Simulation summary

Crystal, Symmetry, System, Functional, Mean outward shift of the defect site's first shell of neighbours [Å], Largest shift of a host atom [Å]
GeSiN₂O, "Cm, monoclinic", "V_Si× center, 30-atom cell", PBEsol, 0.091, 0.284
ordered In₀.₄Ga₀.₆Sb, "P1, triclinic", "V_Ga× center (site 2 of 3), 30-atom cell", r²SCAN, -0.260, 0.601
ordered Hf₀.₅Zr₀.₅C, "Pmmn, orthorhombic", "V_Hf× center, 32-atom cell", LDA, 0.101, 0.108
Ba₂LaTaO₆, "R3̄, rhombohedral", "V_Ba× center, 40-atom cell", PBEsol, 0.373, 0.375
Ta₅AuS, "F4̄3m, cubic", "V_Au× center, 28-atom cell", PBE, -0.023, 0.159
SiGe5N8, Pm, "neutral N vacancy (site 4 of 8), 28-atom cell", PBE, -0.081, 0.084
WMo3Te8, Imm2, "neutral Te vacancy (site 4 of 4), 24-atom cell", r²SCAN+rVV10, -0.101, 0.125
YSc2AlN4, P2, "neutral Al-on-Y antisite (site 2 of 2), 32-atom cell", PBE, -0.119, 0.647
rock-salt MgS, "Fm3̄m, cubic", "V_Mg× center, 32-atom cell", r²SCAN, 0.069, 0.069
Co₃NiSi₈, "Pm3̄m, cubic", "V_Si× center, 24-atom cell", LDA, 0.009, 0.017
Sc₂InN₃, "P3̄m1, trigonal", "V_N× center (next to 3 In and 3 Sc), 24-atom cell", PBEsol, 0.029, 0.085
MgZn₂O₃, "P2₁, monoclinic", "Zn_Mg× center, 24-atom cell", r²SCAN, 0.017, 0.027
zinc-blende ZnS, F-43m, "neutral S vacancy, 32-atom cell", PBE, -0.248, 0.470
Sn₂GeSeTe₂, "P3m1, trigonal", "V_Sn× center (next to 6 Te), 24-atom cell", PBEsol, -0.079, 0.317
ordered Cd₀.₄Zn₀.₆S, "Cm, monoclinic", "V_S× center (site 1 of 5), 30-atom cell", PBEsol, -0.331, 0.520
TaMoS₂Se₂, "P6̄m2, hexagonal", "Se_Ta× center, 24-atom cell", PBE+D3(BJ), 0.108, 0.125
ordered ZnS₀.₅Se₀.₅, "R3m, rhombohedral", "V_Zn× center (next to 4 S), 32-atom cell", r²SCAN, 0.019, 0.085
CsAgF3, I4/mcm, "neutral Ag vacancy, 30-atom cell", r²SCAN, 0.276, 0.464
TiAl3, Cmmm, "neutral Ti vacancy, 36-atom cell", r²SCAN, -0.030, 0.212
ZrPtSSe3, P3m1, "neutral S-on-Se antisite (site 2 of 3), 24-atom cell", rev-vdW-DF2, -0.026, 0.027
ordered In₀.₅Ga₀.₅S, "R3m, rhombohedral", "Ga_In× center, 28-atom cell", PBE+D3(BJ), -0.148, 0.153
Pb₃ZrTi₂O₉, "Pm, monoclinic", "V_Pb× center (6-fold site), 30-atom cell", PBEsol, 0.253, 0.661
W₂MoSi₆, "C2/m, monoclinic", "V_Si× center (next to 3 Mo, 5 Si and 2 W), 27-atom cell", r²SCAN, -0.014, 0.103
TaMo₃S₈, "Pmm2, orthorhombic", "S_Mo× center (site 2 of 3), 24-atom cell", PBE+D3(BJ), 0.040, 0.066